Compound & System & Method & Remark & Result \\
\hline
aqueous cleavage of the Si-N bond of Si(SiH3)(NH2)2-NHSiH3 (a cluster model of silicon-rich nitride) by HF with H3O⁺ & associative reaction path, 1 M etchant as a preformed complex, 3 added explicit waters & PBE0-D3(BJ)/SMD//B3LYP-D4 & this method missed its lab check; in ωB97M-V/SMD it lies below a neighboring minimum, so is no barrier from that side & Gibbs energy of the first transition state relative to the separated reactants (Si-F forms, 25 °C) -14.0 kJ/mol; Gibbs energy of the third transition state relative to the separated reactants (H transfer, 25 °C) -65.4 kJ/mol \\
a-InGaZnO$_4$ (6.9 OH/nm²) & reaction O-H* + Ru(EtCp)2 → O-Ru(EtCp)* + EtCpH (Ru(EtCp)2 = bis(ethylcyclopentadienyl)ruthenium) at a full inhibitor layer of (dimethylamino)trimethylsilane (bound by SiMe3(NMe2) + H* → SiC3H9* + C2H7N; 3.4 per nm²), 1.16 nm² surface unit cell & r2SCAN+rVV10 & not checked against measurements; crowded by its periodic images; from a constrained structure, not a true saddle; one patch of a glass that a learned potential made; the slab has a lower form & activation barrier (from the adsorbed state) 5.13 eV \\
aqueous cleavage of the B-N bond of B(OH)2-NHB(NH2)2 (a cluster model of boron nitride) by HF & 3 extra explicit H2O, [etchant] = 1 M, associative pathway & PBE0-D3(BJ)/SMD//B3LYP-D4 & this method missed its lab check & Gibbs energy barrier at 25 °C (largest rise from the reactants or any minimum reached first) 62.4 kJ/mol; log10 of the Eyring rate per bond in s⁻¹ (25 °C, 1 mol/L of etchant) 1.9 \\
amorphous oxide with a metal composition of In:Ga:Zn = 4:2:3 & O atom (bonded to 2 In, 1 Ga and 1 Zn; to 2 In, 2 Ga and 1 Zn without the defect; 2.46 Å from the defect) at an O vacancy holding one H (charge +1; as H on metal; the missing O was bonded to 2 In and 1 Ga; nearest metals Ga at 1.7 Å, In at 2.2 Å, In at 2.3 Å, Zn at 2.7 Å and Zn at 3.5 Å) & HSE06 on r2SCAN geometries & such values missed their lab check; a learned potential made the glass & quadrupole coupling C_Q of ¹⁷O 2.56 MHz \\
SiGe (space group F-43m) doped with 7.3×10²⁰ cm⁻³ Al occupying 3.12% of the Ge sublattice & ordered alloy supercell, periodic charge-neutral doping, pristine r2SCAN lattice constants, SOC not included & TASK on r2SCAN geometries & the same calculation in HSE06 missed its lab check & theoretical change in the band gap (undoped host with as many holes in jellium) 0.018 eV; optical effective mass (undoped host with as many holes in jellium) 0.294 m_e; unscreened plasma energy (undoped host with as many holes in jellium) 1.85 eV \\
a free-standing (010) film of 6 cation layers cut from antipolar orthorhombic (Pbca) ZrO2 & indexed on a 10.1 × 5.3 × 5.1 Å cell, with 2 × (O replaced by 2 F) on each face per 51 Å² cell & LDA on r2SCAN+rVV10 geometries & not checked against measurements & surface energy (mean of both faces, relative to the crystal and free HF and H2O at 0 K) -0.01 J/m²; energy relative to the bulk monoclinic (P21/c) phase and free HF and H2O at 0 K 23.8 meV per cation; energy of the crystal that it was cut from relative to the bulk monoclinic (P21/c) phase 26.4 meV per cation; energy change from the bare film (per O replaced by 2 F, taking up HF and giving off H2O, negative if favorable) -2.889 eV; magnitude of the difference between its faces' vacuum levels 0.00 eV \\
atomic S adsorbed on α-quartz SiO2(0001) with 9.7 geminal silanols per nm² & coverage 0.70 per nm², reacted: SOH (with OH from the surface, on Si) & HSE06-D3//r2SCAN+rVV10 & the same calculation in r2SCAN+rVV10 missed its lab check; other products may be lower & reactive adsorption energy from the gas (negative if exothermic) -1.18 eV \\
Pca2_1 Hf$_{0.5}$Zr$_{0.5}$O$_2$:Sc with 6.25% Sc on the cation sublattice and 1.56% compensating plus 1.56% uncompensated V_O on the O sublattice & zero external stress, single Hf$_{15}$Zr$_{15}$Sc$_2$O$_{62}$ SQS cell, concerted ferroelectric switching by O migration across the cation layers via Pbcm & HSE06 on r2SCAN+rVV10 geometries & not checked against measurements & switching barrier 182.8 meV per formula unit \\
gas-phase dissociative ionization e⁻ + SnMe2(NH2) → SnMe(NH2) + CH3⁺ + 2 e⁻ & - & PBE0-D3(BJ)//ωB97X-D3(BJ) & not checked against measurements & thermochemical threshold energy at 0 K 11.26 eV \\
clean Cu(111) surface & reaction HfCp(NMe2)3 → C11H22HfN3* + H* (by C-H scission; HfCp(NMe2)3 = (cyclopentadienyl)tris(dimethylamido)hafnium) at a full inhibitor layer of pyrrole (bound by pyrrole → C4H4N* + ½ H2; 4.0 per nm²), 1.48 nm² surface unit cell & r2SCAN+rVV10 & an unconfirmed saddle; the inhibitors move aside, over an unknown barrier & Bader charge of the reacting Cu atom at the transition state 0.04 e; Bader charge of the reacting C atom at the transition state 0.57 e; Bader charge of the reacting H atom at the transition state -0.22 e \\
Ru impurity at the bcc-Mo Σ13(510)[001] STGB & solute concentration at the boundary of 1 atom/0.76 nm² & DFT (PBEsol) & only its sign in r2SCAN was checked against measurements & Rice-Wang change in the work of separation per solute atom (negative if embrittling) (solute at its most stable site on either fracture surface) -0.31 eV \\
gas-phase reaction e + Sb(SiH$_3$) → SiH$_3$⁺ + Sb + 2e & - & PBE0-D3(BJ)//ωB97X-D3(BJ) & not checked against measurements & thermochemical threshold energy at 0 K 10.46 eV \\
clean Si(001)-2×1 with +1.5% in-plane biaxial strain & reaction Al (adatom) + Si (top layer) → Al (top layer) + Si (adatom) (an adatom's exchange into the top layer), surface cell area 2.44 nm² & rev-vdW-DF2//r2SCAN+rVV10 & not checked against measurements; a bare dimer is flat rather than buckled in some state; a higher saddle may lie on the way; its electronic state is in doubt; on this stretched face a flat dimer may be lower & activation barrier 1.13 eV; reverse barrier 0.67 eV \\
hydroxylated α-Al2O3(0001), with 15.3 bridging OH per nm² & band of the Al-O stretch of OH bonded to two Al (the lower in wavenumber of 2 such; 2 modes per cell) at the reacting site after the step O-H* + MoOCl4 → O-MoOCl3* + HCl, 1.4 nm² cell & r2SCAN+rVV10 & such values missed their lab check in r2SCAN+rVV10; the product may have lower forms; less sure, as it couples to atoms that were held & harmonic wavenumber (intensity-weighted mean) 676 cm-1 \\
Ru(0001) surface with a 1/4 ML p(2×2) oxygen adlayer in hcp hollow sites & C atom (bonded to 3 H and C; one of 4 alike) of intact adsorbed SiH3(NiPr2), at a coverage of 0.99/nm² & r2SCAN ΔSCF on r2SCAN+rVV10 geometries & not checked against measurements; at best metastable, as a reacted form is lower; the hole is probably overscreened in this small cell & core-level C 1s binding-energy shift (relative to C bonded to 3 H and C in gaseous SiH3(NiPr2), after adding the adsorbate-free surface's work function) -0.77 eV; final-state (screening) part of the C 1s shift (relative to C bonded to 3 H and C in gaseous SiH3(NiPr2), after adding the adsorbate-free surface's work function) -1.58 eV \\
amorphous In-Ga oxide (In:Ga = 3:1) & In atom (bonded to 6 O at 2.11 to 2.51 Å), defect-free, quenched sample 1 & LAK on r2SCAN geometries & such values missed their lab check, which had only other elements; a learned potential made the glass & quadrupole coupling C_Q of ¹¹⁵In 251 MHz \\
EtOH adsorbed on bare rutile TiO2(110) & molecularly adsorbed at 0.87 per nm² & rev-vdW-DF2//r2SCAN+rVV10 & depends on the slab's thickness & adsorption energy (negative if bound) -1.28 eV \\
bare C54-phase TiSi$_2$(001) & reaction Hacac → acac* + H* (by O-H scission; Hacac = acetylacetone (enol)), 1.57 nm² supercell, gas pressure 10 Pa & transition-state theory on rev-vdW-DF2//r2SCAN+rVV10 & this method missed its lab check on sticking probabilities; assumes that the H is carried off; its electronic state is in doubt; other bonds change too; the slab has a lower form & log10 of the net rate per site in s⁻¹, ignoring competing reactions (150 °C) 3.7; log10 of the net rate per site in s⁻¹, ignoring competing reactions (250 °C) 4.3; log10 of the net rate per site in s⁻¹, ignoring competing reactions (350 °C) 4.3; log10 of the net rate per site in s⁻¹, ignoring competing reactions (450 °C) 4.3 \\
body-centered cubic Nb & manganese–vacancy pair moving on the niobium sublattice, path: the lowest for long-range travel & DFT (r2SCAN) & an unconfirmed saddle & migration barrier 0.75 eV \\
a rearranged form of hydroxylated hexagonal La2O3(0001), with OH, after adsorbing 6.7 HCl per nm² & 1.20 nm² cell & rev-vdW-DF2//r2SCAN+rVV10 & a rebuilt layer, which a real surface needn't reach & shift of the vacuum level from the unmodified surface (against the potential deep in the slab) 1.63 eV \\
O vacancy in an O-enriched stack of amorphous SiO$_2$ between Mo(110) electrodes, 1.8 extra O per nm² & site in the amorphous SiO$_2$ film with 2 Si bonds, 9.2 Å from the electrode's outermost plane at interface 1, 8.9×10¹³ cm⁻² & hybrid DFT (HSE06) & one site in one model; includes a wider rearrangement of the stack; not checked against measurements & formation energy at the electrode's Fermi level (against O2 molecules) 6.29 eV; scavenging energy to move this site's O into the electrode (negative if favourable) (between the electrode's inner atoms) 5.68 eV; energy to move this site's O to the nearer interface (negative if favourable) 2.33 eV \\
antiperovskite BPbSc$_3$ & r2SCAN lattice parameters and atomic positions & PBEsol + Boltzmann transport with a constant mean free path & the same calculation in r2SCAN missed its lab check; the mean Hall coefficient's sign depends on the scattering that is assumed & ordinary weak-field Hall coefficient at 295 K (negative if electron-like) 3.65 ×10⁻¹⁰ m³/C \\
cubic AlAs & ruthenium interstitial & DD-RSH-CAM & a lower state may be missing; less sure for a partly filled d or f shell; this method missed its lab check & transition level above valence band (+2/+1) 0.44 eV; transition level below conduction band (+2/+1) 1.80 eV; transition level above valence band (+1/0) 0.92 eV; transition level below conduction band (+1/0) 1.31 eV \\
bare W(110) & (cyclopentadienyl)trimethoxohafnium adsorbed on a full inhibitor layer of butanethiol (bound by BuSH → C4H9* + S* + ½ H2; 2.7 per nm²), 1.48 nm² cell & transition-state theory on optB88-vdW//r2SCAN+rVV10 & not checked against measurements; with estimated vibrations & Arrhenius activation energy of molecular desorption (250 °C) 0.94 eV; log10 of the rate constant of molecular desorption in s⁻¹ (150 °C) 7.1; log10 of the rate constant of molecular desorption in s⁻¹ (250 °C) 9.2; log10 of the rate constant of molecular desorption in s⁻¹ (350 °C) 10.7 \\
second intermediate species in Si–N bond rupture via NH$_3$ attack on SiF$_3$-NHSiH$_3$ (a molecular model of silicon nitride) in water & 3 further explicit waters, etchant at 1 mol/L, associative path; at this point: adduct & ωB97M-V/SMD//B3LYP-D4 & - & Si-N Wiberg bond order (bond to the leaving group) 0.44; intrinsic atomic orbital charge on the central Si 2.00 e; intrinsic atomic orbital charge on the leaving N -0.95 e; Si-O Wiberg bond order (new bond) 0.76 \\
otherwise H-covered 4H-SiC(0001) with bilayer steps & reaction SiCl4(g) → SiCl3* + Cl* (dissociative adsorption; SiCl3 goes to the C atom and Cl to the Si atom) at an atom of a step's edge and the lower terrace's nearest (bare C and bare Si), 2.62 nm² cell & r2SCAN+rVV10 & - & zero-point correction to the activation barrier (from the adsorbed state) 0.02 eV; zero-point correction to the transition-state energy (relative to the separated reactants) 0.03 eV; zero-point correction to the adsorption energy before reaction 0.01 eV; zero-point correction to the reaction energy (from the separated reactants to the product) 0.06 eV \\
antipolar orthorhombic (Pbca) ZrO$_2$ with Ge on 3.12% of cation sites and uncompensated O vacancies on 1.56% of O sites & relaxed lattice parameters and positions (zero stress), one Zr$_{31}$GeO$_{63}$ SQS, no configurational averaging & r2SCAN+rVV10 & - & mean Bader charge of Ge 1.36 e; mean Bader charge of Zr 2.69 e; mean Bader charge of O -1.34 e \\
dissociation step cyclo[CH(SiCl)CHCHCHCH]_ads → Cp_ads + SiCl_ads on a δ-Ni$_2$Si(100) slab terminated by Ni (bulk cell axes b < a < c) & - & rev-vdW-DF2 & - & Si-C distance in the transition state (breaking bond) 2.82 Å; magnitude of the transition state's imaginary frequency (rigid slab) 36 cm-1; net Bader charge on the adsorbate in the transition state 0.06 e; zero-point correction to the forward barrier -0.02 eV \\
the reaction NbBr5* → NbBr4* + Br* on Si-terminated NbSi2(10-12) & - & r2SCAN+rVV10//rev-vdW-DF2 & this method puts whole depositions too far uphill & reaction energy (each species adsorbed separately) -1.09 eV \\
a free-standing (0001) film of 6 cation layers cut from α (corundum, R-3c) Ga2O3 & indexed on a 5.0 × 5.0 × 13.4 Å cell, with 1 H2O taken up on each face per 22 Å² cell & one-shot HSE06 on r2SCAN+rVV10 orbitals and geometries & not checked against measurements & energy relative to the bulk β (C2/m) phase and free H2O at 0 K 129.5 meV per cation; energy of the crystal that it was cut from relative to the bulk β (C2/m) phase 72.4 meV per cation \\
gas-phase electron-impact dissociative ionization SiF$_3$ + e⁻ → F⁺ + SiF$_2$ + 2e⁻ & - & PBE0-D3(BJ)//ωB97X-D3(BJ) & not checked against measurements & thermochemical threshold energy at 0 K 21.94 eV \\
Y single atom on pristine InSe monolayer, free-standing & at its final position after adsorption & r2SCAN+rVV10 & - & Bader charge of Y 1.75 e; Hirshfeld moment of Y 0.12 μB; net spin moment 1 μB; shortest Y-Se distance 2.71 Å; shortest Y-In distance 2.89 Å \\